{"formula": "wurtzite AlP", "sg": "#186", "case": "(10-10)-oriented surface, 13.4 Å slab", "xc": "PBEsol", "electron affinity [eV]": 4.07}
{"formula": "3C-SiC", "sg": "#216", "case": "(110)-oriented surface, H-terminated 9.3 Å slab", "xc": "rSCAN", "electron affinity [eV]": 2.92}
{"formula": "Sb2Se3", "sg": "#62", "case": "ultrathin sheet, 2-layer", "experiment": "Sb2Se3 (Pnma): electron affinity = 4.15 eV", "xc": "LDA", "electron affinity [eV]": 4.56}
{"formula": "t-HfO2", "case": "(100)-oriented surface, 3.6 Å slab", "experiment": "HfO2 (phase not stated): electron affinity = 2.5 eV", "xc": "PBEsol", "electron affinity [eV]": 2.34}
{"formula": "cuprite (Cu2O)", "case": "(111)-oriented surface, 7.3 Å slab", "experiment": "Cu2O (cuprite, Pn-3m): electron affinity = 3.3 eV (approximate)", "xc": "LDA+U", "electron affinity [eV]": 4.55}
{"formula": "wurtzite SiGe", "sg": "P63mc", "case": "(11-20) surface, 5.9 Å film, hydrogen-capped", "xc": "PBEsol", "electron affinity [eV]": 2.98}
{"formula": "CuPt-ordered InGaSb2", "sg": "R3m", "case": "(11-20) surface, 9.1 Å film", "xc": "PBE", "electron affinity [eV]": 3.96}
{"formula": "CoSbO4", "sg": "Imma", "case": "(110) surface, 6.3 Å film", "xc": "PBEsol", "electron affinity [eV]": 5.22}
{"formula": "GeSiO4", "sg": "P21", "case": "(100) surface, 4.4 Å film", "xc": "PBE+D3(BJ)", "electron affinity [eV]": 4.02}
{"formula": "ordered Ga0.75Al0.25N", "sg": "#8", "case": "(010)-oriented surface, 4.7 Å slab", "xc": "LDA", "electron affinity [eV]": 4.25}
{"formula": "AgNO2", "sg": "#44", "case": "ultrathin sheet, 5-layer", "xc": "LAK", "electron affinity [eV]": 5.55}
{"formula": "TiSiO4", "sg": "#65", "case": "(100)-oriented surface, 6.3 Å slab", "xc": "WC", "electron affinity [eV]": 4.72}